Computed values

[vdW-DF2] OH adsorbed on Pt(111), with a quarter layer of O in fcc hollows (2×2), coverage 0.94 per nm², intact: shortest adsorbate–surface O–Pt distance = 2.04 angstrom
[HSE06 on r2SCAN geometries] amorphous indium gallium zinc oxide with an atomic ratio of In:Ga:Zn = 2:1:3, O atom (bonded to 1 In and 3 Zn; 3.43 Å from the defect) at an O vacancy (charge 0; the missing O was bonded to 2 In and 2 Zn; nearest metals In at 1.6 Å, Zn at 1.8 Å, In at 2.3 Å, Zn at 2.5 Å and Zn at 3.4 Å) (remark: such values missed their lab check; a learned potential made the glass): ¹⁷O QCC (C_Q) = 1.65 MHz
[B3LYP-D4/C-PCM] the intermediate in the aqueous oxidation of the Si-Ge bond of Si(GeH3)(OH)2-GeH3 (a cluster model of SiGe) by H2SO5, 3 further explicit waters, etchant at 1 mol/L, its parts already together, multistep oxidation; at this point: adduct: length of the Si–Ge bond to the leaving group = 2.398 angstrom
[r2SCAN+rVV10] polar orthorhombic (Pca21) Hf₀.₅Zr₀.₅O₂ with Sr on 3.12% of the cation sites and compensating vacancies on 1.56% of the O sites, biaxially strained (-3%) (111) film, single Zr₁₆Hf₁₅SrO₆₃ SQS, coherent polarization reversal through the tetragonal structure (remark: the tetragonal structure is distorted): mean distance moved by the anions relative to the cations = 0.540 angstrom, path-averaged Z* per anion = -1.97 e
[HSEsol] c-BN, complex of Be replacing B and Be replacing B (Be_B–Be_B), energetically preferred configuration in each charge state (remark: not checked against measurements): relaxation volume in charge state -1 with the Fermi level at the valence band maximum = 5.3 Å3, relaxation volume for q = -1, EF at the CBM = 4.8 Å3, biaxial strain coefficient of the defect formation energy ((001) plane, tensile positive), lowest value over all orientations, charge state -1, Fermi energy at the valence-band edge = -248 meV/%, (dE_f/dε_∥)_max over orientations, (001) biaxial strain, tension positive, q = -1, EF = E_VBM = -138 meV/%, strain derivative of the defect formation energy for uniaxial stress along [110] (tensile strain positive), charge state -1, EF at the VBM, minimum over defect orientations = -126 meV/%, upper limit over orientations of the formation energy vs. tensile strain slope, uniaxial stress along [110], charge -1, Fermi energy at the valence band edge = -13 meV/%
[r2SCAN with semicore states] a-In-Zn-O (cation ratio In:Zn = 1:2), Zn atom (bonded to 4 O at 1.92 to 2.10 Å), sample 7, generated by quenching, no defect introduced (remark: such values missed their lab check; a learned potential made the glass; the sign means little, as η is near 1): nuclear quadrupole coupling constant C_Q of ⁶⁷Zn = -20.4 MHz
[r2SCAN meta-GGA] V₂AlC [P6₃/mmc, hexagonal], Cl at an interstitial site (Clᵢ), in 1 bar HCl + 1 bar H₂, provided no compound precipitates (remark: not checked against measurements): log₁₀ ceq (dissolved Cl atoms per host atom, T = 100 °C) = -62.9, log₁₀ ceq (dissolved Cl atoms per host atom, T = 400 °C) = -37.5, log₁₀ ceq (dissolved Cl atoms per host atom, T = 800 °C) = -25.6
[r2SCAN meta-GGA] C diffusion along the bcc Ta Σ3[1-10](111) STGB (remark: this method missed its lab check): activation energy for diffusion along [1-10] (including any defect formation energy) = 2.33 eV, activation energy for diffusion along [11-2] (including any defect formation energy) = 2.33 eV, activation energy in the easiest direction minus the bulk value = 0.75 eV, difference between grain-boundary and bulk activation energies plus segregation energy (lowest-barrier direction) = -0.06 eV
[harmonic transition-state theory on RPBE//rev-vdW-DF2] HCN* → CH* + N* step on NbSi₂(10-12) with Si termination and 2.0 N per nm² preadsorbed, slab cell with a surface area of 1.53 nm² (remark: the surface itself rearranges; the search may have missed a lower arrangement of the layer): lg(k_fwd/s⁻¹) at 200 °C = 3.2, lg(k_fwd/s⁻¹) at 300 °C = 4.9, lg(k_fwd/s⁻¹) at 400 °C = 6.2, log10 of the reverse rate constant in s⁻¹ at 300 °C, per site at unit coverages = -1.9
[r2SCAN with half a core hole] a-In-Ga-O (cation ratio In:Ga = 1:2), O atom (neighbours Ga at 1.81 Å (which has 4 O), In at 2.08 Å (5 O), In at 2.26 Å (5 O); 2.54 Å from the defect) at an O vacancy (charge 0; the missing O was bonded to 2 In and 1 Ga; nearest metals Ga at 1.5 Å, In at 1.8 Å, In at 2.3 Å, Ga at 3.4 Å and Ga at 3.4 Å) (remark: such values missed their lab check; a learned potential made the glass): defect-induced shift of the same atom's O K-edge onset = -0.55 eV, E_centroid(with defect) − E_centroid(without defect) for the same atom's O K-edge absorption = -0.35 eV
[optB86b-vdW on r2SCAN geometries] TiAlN2 [I41/amd], V on Ti's site, an ordered alloy (remark: not checked against measurements): solution energy of V relative to bulk V and bulk Ti = 1.29 eV
[r2SCAN ΔSCF on r2SCAN+rVV10 geometries] bare (0001) face of beta-Si₃N₄, C atom (in C6H18N3Si; bonded to 3 H and N; C-N 1.50 Å; one of 4 alike) of reacted SiH(NMe2)3 (split into C6H18N3Si (on N and Si) and H (on N)), adsorbed at a surface density of 0.67 × 10¹⁴ per cm² (remark: its lab check passed, but had no case like this; the surface is metastable, as it has a lower form; other products may be lower): C 1s BE (vs. E_vac of the adsorbate-free surface, one-point calibration to experiment) = 291.23 eV
[r2SCAN meta-GGA] Mo3Si [Pm-3n], dissolved Co, rich limits set by the pure elements or spontaneous vacancies, ignoring other compounds (remark: not checked against measurements): Mo-rich equilibrium activation enthalpy of interstitial diffusion, with its most stable site as the zero of energy = 5.17 eV, Si-rich equilibrium activation enthalpy of interstitial diffusion, with its most stable site as the zero of energy = 4.67 eV
[r2SCAN meta-GGA] GaAs [F-43m, cubic], Ga-core undissociated 60° dislocation with Ge on the As site,, Burgers vector 1/2⟨110⟩, line along ⟨110⟩, glide plane (111), core structure: glide set, with a 5/7 ring and a single period, one defect per 16.0 Å of line (remark: this method missed its lab check in Si; includes the potential of a charged line, which depends on the cell): segregation energy to the dislocation with EF at VBM + 0.16 eV, sign chosen so that positive means attraction = 0.48 eV, segregation energy to the dislocation with EF at VBM + 0.72 eV, sign chosen so that positive means attraction = 0.48 eV
[r2SCAN+rVV10] polar orthorhombic (Pca21) HfO₂ with La on 6.25% of the cation sites and compensating vacancies on 1.56% of the O sites, coherent with the (001) plane of the polar phase at +3% biaxial strain, in its own most stable orientation, one SQS supercell (Hf₃₀La₂O₆₃): volume per cation = 34.95 Å3, in-plane film stress, averaged over the two in-plane directions (tensile > 0) = 7.4 GPa
[PBEsol ΔSCF on r2SCAN+rVV10 geometries] (101) face of alpha-cristobalite SiO₂ carrying 4.9 hydroxyls per square nanometre as single silanols, N atom (in C5H12CuNO; bonded to 3 C and Cu) of the adsorbed product of the step O-H* + Cu(dmap)2 → O-Cu(dmap)* + Hdmap (dmap = 1-dimethylamino-2-propoxo), adsorbed at a surface density of 0.61 × 10¹⁴ per cm² (remark: not checked against measurements; the product may have lower forms): ΔBE(N 1s) vs. gas-phase NH₃ (reference N bonded to 3 H) = 1.00 eV
[r2SCAN on PBEsol geometries] NiAl [Pm-3m], randomly placed Zr atoms on Al sites, 2.8 per 100 lattice sites, or 6% of the Al sites: rough proportion of the projected density of states (PDOS) at the Fermi energy due to nickel = 88 %, rough proportion of the projected density of states (PDOS) at the Fermi energy due to aluminum = 8 %, rough proportion of the projected density of states (PDOS) at the Fermi energy due to zirconium = 4 %
[r2SCAN+rVV10] ordered Ga₀.₅Al₀.₅Sb [P-4m2, tetragonal], Gd replacing Al (Gd_Al), ordered alloy: dNN(Gd–Ga) at q = 0 = 2.96 angstrom, Δr(Gd) from the lattice site, q = 0 = 2.31 angstrom
[r2SCAN meta-GGA] diffusion of the O self-interstitial along the (10-14) twin boundary in corundum Al2O3, charge 0 (remark: this method missed its lab check): ΔEm ([-12-10]) = 1.85 eV, ΔEm ([-2021]) = 1.80 eV, minimum migration barrier over directions, relative to the bulk value = 0.59 eV, migration barrier in the easiest direction minus the bulk's, plus the segregation energy = -1.53 eV
[r2SCAN+rVV10] reconstructed fluorinated monoclinic HfO₂(-111) surface bearing F, after adsorption of 1.5 HF/nm², removal of one surface atom as HfF4(g), 1.31 nm² slab cell (remark: not checked against measurements; a rebuilt layer, which a real surface needn't reach; an upper bound): ΔE_rem (minimum over sites found, any ligands supplied by the surface) = 2.76 eV
[rev-vdW-DF2] amorphous InGaZnO₄ with 6.9 OH/nm², band of the Ga-O stretch of OH bonded to Ga (one mode per cell) at the reacting site before the step O-H* + O-SiH2(NHtBu)* → (O)2SiH2* + tBuNH2 (earlier: SiH2(NHtBu)2 binds at O-H and loses NHtBu as tBuNH2), 1.2 nm² per periodic cell (remark: one small patch, and a learned potential made the glass): mean bond length ⟨r⟩ of the stretching bonds = 1.838 angstrom
[transition-state theory with Eckart tunneling on PBE0-D3(BJ)//ωB97X-D3(BJ)] homogeneous gas reaction WF₆ + SiHCl → W(SiHClF)F₅ (bond insertion) (remark: the same calculation in ωB97M-V missed its lab check on rates; may be far slower at low pressure): log10 of the high-pressure-limit rate constant (cm³ molecule⁻¹ s⁻¹) at 100 °C = -16.4, log10 of the high-pressure-limit rate constant (cm³ molecule⁻¹ s⁻¹) at 200 °C = -15.8, log10 of the high-pressure-limit rate constant (cm³ molecule⁻¹ s⁻¹) at 300 °C = -15.4, log10 of the high-pressure-limit rate constant (cm³ molecule⁻¹ s⁻¹) at 400 °C = -15.1
[r2SCAN on r2SCAN+rVV10 geometries] clean Mo(110), surface Mo atom (bonded to 10 Mo, and to 2 C and Ru of the adsorbate; 0.1 Å above the adsorbate-free surface's top heavy atom) beside intact adsorbed Ru(EtCp)2, adsorbed at a surface density of 0.89 × 10¹⁴ per cm² (remark: partly dissociated, with a bond stretched by over 18%): ground-state Bader charge of Mo = 0.41 e, Q_Bader of Mo (final state, incl. core-hole charge) = -0.07 e
[r2SCAN with a full core hole] amorphous indium gallium zinc oxide with an atomic ratio of In:Ga:Zn = 3:1:2, O atom (neighbours Zn at 1.95 Å (which has 4 O), In at 2.05 Å (5 O), In at 2.06 Å (6 O)), non-defective cell, melt-quench realization 7, spectrum broadened by 1 eV, photon energies calibrated using the experimental ZnO peak (remark: such values missed their lab check; a learned potential made the glass): oxygen K-edge XAS onset (0.25 Mb cross-section threshold) = 531.55 eV, intensity-weighted mean energy of the O K-edge absorption (528–548 eV) = 538.36 eV, 1st peak energy in O K-XANES (of 2 peaks) = 533.8 eV, energy position of oxygen K-edge XANES peak 2 of 2 = 536.4 eV